Formula & Case & Functional & Remark & C_Q(¹¹⁵In) [MHz] & EFG tensor asymmetry \\
\hline
InGaZnO$_4$ (amorphous, quench rate = 270 K/ps) & In atom (bonded to 5 O and 1 H; to 5 O without the defect; 2.34 Å from the defect) at interstitial H (charge -1; as H on metal; nearest metals Ga at 1.7 Å, In at 2.3 Å, Ga at 2.5 Å, Ga at 2.6 Å and Zn at 3.1 Å) & r²SCAN & such values missed their lab check, which had only other elements; a learned potential made the glass; usually not the lowest form at this charge & -115 & 0.78 \\